Calculated properties

isolated slab with 8 metal-atom layers built from bulk ferroelectric Pca21 HfO$_2$ in the (111) orientation, P ∥ c, OH⁻(ads) on the P+ face and H⁺(ads) on the P− face, 1 of each per 45 Å² cell
functional: r2SCAN+rVV10
remark: not checked against measurements
effective coordination number in cation layer 1 (counted from the polarization's positive face): 6.1
effective coordination number in cation layer 2 (counted from the polarization's positive face): 6.8
effective coordination number in cation layer 3 (counted from the polarization's positive face): 6.8
effective coordination number in cation layer 4 (counted from the polarization's positive face): 6.8
effective coordination number in cation layer 5 (counted from the polarization's positive face): 6.8
effective coordination number in cation layer 6 (counted from the polarization's positive face): 6.8

isolated slab with 4 metal-atom layers built from bulk ferroelectric Pca21 ZrO$_2$ in the (101) orientation, P ∥ c, OH⁻(ads) on the P+ face and H⁺(ads) on the P− face, 1 of each per 37 Å² cell
functional: r2SCAN+rVV10
remark: not checked against measurements
effective coordination number in cation layer 1 (counted from the polarization's positive face): 5.2
effective coordination number in cation layer 2 (counted from the polarization's positive face): 6.7
effective coordination number in cation layer 3 (counted from the polarization's positive face): 6.6
effective coordination number in cation layer 4 (counted from the polarization's positive face): 5.0